Within LDA, Zn4NiAu (space group P4/mmm, #123) is found to have a density of states within about 0.2 eV of the Fermi level of 0.296 states/eV per atom.